First-principles data

amorphous In-Ga-O with In:Ga = 3:1, In atom (bonded to 6 O; 2.76 Å from the defect) at interstitial H (charge +1; as a hydroxyl; nearest metals In at 2.8 Å, Ga at 2.9 Å, In at 2.9 Å, In at 3.1 Å and In at 3.1 Å) | HSE06 on r2SCAN geometries (remark: such values missed their lab check, which had only other elements; a learned potential made the glass; includes a lasting rearrangement of the glass) | quadrupole coupling C_Q of ¹¹⁵In: -186 MHz
amorphous In-Ga-O with In:Ga = 1:1, In atom (bonded to 6 O; 2.61 Å from the defect) at interstitial H (charge +1; as a hydroxyl; nearest metals In at 2.6 Å, In at 2.7 Å, In at 2.7 Å, In at 3.0 Å and Ga at 3.0 Å) | r²SCAN (remark: such values missed their lab check, which had only other elements; a learned potential made the glass; includes a lasting rearrangement of the glass) | quadrupole coupling C_Q of ¹¹⁵In: -97 MHz | field-gradient asymmetry η: 0.67
amorphous In-Ga-Zn oxide (In:Ga:Zn = 4:1:1), In atom (bonded to 5 O; 3.93 Å from the defect) at an O vacancy holding one H (charge +1; as H on metal; the missing O was bonded to 4 In; nearest metals In at 2.0 Å, In at 2.1 Å, In at 2.2 Å, In at 2.8 Å and In at 3.7 Å) | LAK on r2SCAN geometries (remark: such values missed their lab check, which had only other elements; a learned potential made the glass) | quadrupole coupling C_Q of ¹¹⁵In: 159 MHz
amorphous In-Ga-Zn-O (In:Ga:Zn = 1:2:1), In atom (bonded to 6 O; 3.63 Å from the defect) at an O vacancy holding one H (charge -1; as H on metal; the missing O was bonded to 3 Ga; nearest metals Ga at 1.4 Å, Zn at 2.0 Å, Ga at 2.3 Å, Zn at 3.0 Å and Ga at 3.2 Å) | HSE06 on r2SCAN geometries (remark: such values missed their lab check, which had only other elements; a learned potential made the glass; metals trap two of the electrons, and in HSE06 such forms are almost never as stable as charge +1; the sign means little, as η is near 1) | quadrupole coupling C_Q of ¹¹⁵In: 205 MHz
amorphous In-Ga-Zn-O (In:Ga:Zn = 3:1:2), In atom (bonded to 4 O; to 5 O without the defect; 3.52 Å from the defect) at an O vacancy (charge +2; the missing O was bonded to 2 In and 1 Ga; nearest metals Ga at 2.4 Å, In at 2.6 Å, Ga at 3.2 Å, In at 3.3 Å and Zn at 3.4 Å) | LAK on r2SCAN geometries (remark: such values missed their lab check, which had only other elements; a learned potential made the glass) | quadrupole coupling C_Q of ¹¹⁵In: -285 MHz
InGaZnO₄ (amorphous, low density, 4.75 g/cm³), In atom (bonded to 4 O; to 5 O without the defect; 2.49 Å from the defect) at an O vacancy (charge +2; the missing O was bonded to 2 In and 1 Ga; nearest metals In at 1.9 Å, In at 2.5 Å, Ga at 2.7 Å, Ga at 3.4 Å and In at 3.8 Å) | r²SCAN (remark: such values missed their lab check, which had only other elements; a learned potential made the glass) | quadrupole coupling C_Q of ¹¹⁵In: -202 MHz | field-gradient asymmetry η: 0.62
amorphous In-Ga-Zn oxide (In:Ga:Zn = 2:1:1), In atom (bonded to 6 O; 3.80 Å from the defect) at an O vacancy holding one H (charge +1; as H on metal; the missing O was bonded to 2 In and 2 Zn; nearest metals Zn at 2.0 Å, In at 2.2 Å, In at 2.2 Å, Zn at 2.5 Å and Zn at 3.5 Å) | r²SCAN (remark: such values missed their lab check, which had only other elements; a learned potential made the glass) | quadrupole coupling C_Q of ¹¹⁵In: -92 MHz | field-gradient asymmetry η: 0.59
amorphous In-Zn-O with In:Zn = 1:2, In atom (bonded to 5 O at 2.06 to 2.33 Å), pristine, quenched model 1 | HSE06 on r2SCAN geometries (remark: such values missed their lab check, which had only other elements; a learned potential made the glass) | quadrupole coupling C_Q of ¹¹⁵In: -232 MHz
amorphous In-Zn-O with In:Zn = 1:1, In atom (bonded to 5 O; 2.07 Å from the defect) at an O vacancy (charge +2; the missing O was bonded to 4 In; nearest metals In at 2.1 Å, In at 2.3 Å, In at 2.6 Å, In at 2.7 Å and Zn at 3.0 Å) | HSE06 on r2SCAN geometries (remark: such values missed their lab check, which had only other elements; a learned potential made the glass; includes a lasting rearrangement of the glass) | quadrupole coupling C_Q of ¹¹⁵In: -320 MHz
amorphous In-Ga-Zn-O (In:Ga:Zn = 5:1:3), In atom (bonded to 5 O; 3.88 Å from the defect) at interstitial H (charge -1; as a hydroxyl; nearest metals Zn at 2.4 Å, In at 2.6 Å, In at 2.7 Å, In at 2.7 Å and In at 2.8 Å) | HSE06 on r2SCAN geometries (remark: such values missed their lab check, which had only other elements; a learned potential made the glass; it may ionize in a larger cell; metals trap two of the electrons, and in HSE06 such forms are almost never as stable as charge +1) | quadrupole coupling C_Q of ¹¹⁵In: 179 MHz
amorphous In2O3, In atom (bonded to 6 O; 2.57 Å from the defect) at interstitial H (charge +1; as a hydroxyl; nearest metals In at 2.6 Å, In at 2.6 Å, In at 2.7 Å, In at 3.1 Å and In at 3.3 Å) | LAK on r2SCAN geometries (remark: such values missed their lab check, which had only other elements; a learned potential made the glass; the sign means little, as η is near 1) | quadrupole coupling C_Q of ¹¹⁵In: -137 MHz
amorphous In-Ga-Zn-O (In:Ga:Zn = 2:2:1), In atom (bonded to 5 O and 1 H; to 5 O without the defect; 2.11 Å from the defect) at interstitial H (charge -1; as H on metal; nearest metals Zn at 1.6 Å, In at 2.1 Å, Ga at 2.7 Å, In at 2.8 Å and In at 3.3 Å) | r²SCAN (remark: such values missed their lab check, which had only other elements; a learned potential made the glass; usually not the lowest form at this charge; includes a lasting rearrangement of the glass) | quadrupole coupling C_Q of ¹¹⁵In: -177 MHz | field-gradient asymmetry η: 0.48
amorphous In-Ga-Zn-O (In:Ga:Zn = 1:1:2), In atom (bonded to 5 O; 3.54 Å from the defect) at an O vacancy holding one H (charge -1; as H on metal; the missing O was bonded to 1 In and 2 Zn; nearest metals Zn at 1.9 Å, Zn at 2.3 Å, Zn at 2.9 Å, In at 2.9 Å and Zn at 3.3 Å) | HSE06 on r2SCAN geometries (remark: such values missed their lab check, which had only other elements; a learned potential made the glass; it may ionize in a larger cell; metals trap two of the electrons, and in HSE06 such forms are almost never as stable as charge +1; includes a lasting rearrangement of the glass) | quadrupole coupling C_Q of ¹¹⁵In: -365 MHz
amorphous In-Ga-Zn-O (In:Ga:Zn = 2:1:3), In atom (bonded to 5 O; 3.42 Å from the defect) at an O vacancy holding one H (charge -1; as H on metal; the missing O was bonded to 1 In, 1 Ga and 2 Zn; nearest metals In at 1.9 Å, Ga at 1.9 Å, Zn at 2.4 Å, Zn at 2.4 Å and Zn at 3.4 Å) | r²SCAN (remark: such values missed their lab check, which had only other elements; a learned potential made the glass; it may ionize in a larger cell; metals trap two of the electrons, and in HSE06 such forms are almost never as stable as charge +1) | quadrupole coupling C_Q of ¹¹⁵In: 257 MHz | field-gradient asymmetry η: 0.38
amorphous In-Zn oxide (In:Zn = 2:1), In atom (bonded to 5 O; 3.50 Å from the defect) at an O vacancy (charge +2; the missing O was bonded to 3 In; nearest metals In at 2.1 Å, In at 2.6 Å, In at 3.4 Å, In at 3.5 Å and In at 3.5 Å) | HSE06 on r2SCAN geometries (remark: such values missed their lab check, which had only other elements; a learned potential made the glass) | quadrupole coupling C_Q of ¹¹⁵In: -219 MHz
amorphous In-Zn-O with In:Zn = 5:1, In atom (bonded to 5 O at 2.08 to 2.24 Å) (the higher in coupling of 2 such), pristine, quenched model 2 | r2SCAN with semicore states (remark: such values missed their lab check, which had only other elements; a learned potential made the glass) | quadrupole coupling C_Q of ¹¹⁵In: 320 MHz
amorphous In-Ga-Zn-O (In:Ga:Zn = 3:2:1), In atom (bonded to 6 O; 2.78 Å from the defect) at interstitial H (charge +1; as a hydroxyl; nearest metals In at 2.6 Å, Ga at 2.6 Å, In at 2.8 Å, In at 3.1 Å and In at 3.1 Å) | r²SCAN (remark: such values missed their lab check, which had only other elements; a learned potential made the glass; includes a lasting rearrangement of the glass; the sign means little, as η is near 1) | quadrupole coupling C_Q of ¹¹⁵In: 155 MHz | field-gradient asymmetry η: 0.94
amorphous In-Ga-Zn-O (In:Ga:Zn = 1:1:4), In atom (bonded to 5 O at 2.06 to 2.53 Å), pristine, quenched model 4 | r²SCAN (remark: such values missed their lab check, which had only other elements; a learned potential made the glass) | quadrupole coupling C_Q of ¹¹⁵In: 209 MHz | field-gradient asymmetry η: 0.57
amorphous In-Ga-Zn-O (In:Ga:Zn = 4:2:3), In atom (with a share of the trapped electrons; neighbours O at 2.07, 2.16, 2.19 and 2.23 Å; nearest metal In at 2.94 Å; 2.0 Å from the defect) at an O vacancy (charge 0; the missing O was bonded to 3 In; nearest metals In at 1.6 Å, In at 2.0 Å, In at 2.2 Å, Ga at 3.0 Å and Zn at 3.2 Å) | HSE06 on r2SCAN geometries (remark: such values missed their lab check, which had only other elements; a learned potential made the glass; the sign means little, as η is near 1) | quadrupole coupling C_Q of ¹¹⁵In: -95 MHz | field-gradient asymmetry η: 0.98
amorphous In-Ga-Zn-O (In:Ga:Zn = 3:1:1), In atom (bonded to 6 O at 2.16 to 2.35 Å), pristine, quenched model 2 | HSE06 on r2SCAN geometries (remark: such values missed their lab check, which had only other elements; a learned potential made the glass; the sign means little, as η is near 1) | quadrupole coupling C_Q of ¹¹⁵In: -186 MHz
amorphous In-Ga-Zn-O (In:Ga:Zn = 1:3:6), In atom (bonded to 5 O at 2.06 to 2.21 Å), pristine, quenched model 3 | HSE06 on r2SCAN geometries (remark: such values missed their lab check, which had only other elements; a learned potential made the glass) | quadrupole coupling C_Q of ¹¹⁵In: 271 MHz
amorphous In-Ga-Zn-O (In:Ga:Zn = 1:3:2), In atom (bonded to 5 O; 3.84 Å from the defect) at an O vacancy (charge +2; the missing O was bonded to 3 Ga; nearest metals Ga at 1.7 Å, Ga at 1.9 Å, Zn at 3.1 Å, Zn at 3.3 Å and Ga at 3.4 Å) | LAK on r2SCAN geometries (remark: such values missed their lab check, which had only other elements; a learned potential made the glass; includes a lasting rearrangement of the glass) | quadrupole coupling C_Q of ¹¹⁵In: -241 MHz
amorphous In-Ga-Zn-O (In:Ga:Zn = 5:1:6), In atom (bonded to 6 O; 3.99 Å from the defect) at interstitial H (charge -1; as a hydroxyl; nearest metals Zn at 2.1 Å, In at 2.4 Å, Zn at 2.5 Å, Zn at 2.6 Å and Zn at 2.9 Å) | r²SCAN (remark: such values missed their lab check, which had only other elements; a learned potential made the glass; the structure isn't a minimum in HSE06; it may ionize in a larger cell; metals trap two of the electrons, and in HSE06 such forms are almost never as stable as charge +1; includes a lasting rearrangement of the glass) | quadrupole coupling C_Q of ¹¹⁵In: 139 MHz | field-gradient asymmetry η: 0.77
amorphous In-Ga-O with In:Ga = 2:1, In atom (with a share of the trapped electrons; neighbours O at 2.08, 2.12 and 2.22 Å; nearest metal In at 2.79 Å; 1.71 Å from the defect) at an O vacancy (charge 0; the missing O was bonded to 3 In and 1 Ga; nearest metals In at 1.7 Å, In at 2.0 Å, Ga at 2.2 Å, In at 2.7 Å and Ga at 3.3 Å) | LAK on r2SCAN geometries (remark: such values missed their lab check, which had only other elements; a learned potential made the glass; includes a lasting rearrangement of the glass; the sign means little, as η is near 1) | quadrupole coupling C_Q of ¹¹⁵In: 305 MHz | field-gradient asymmetry η: 0.93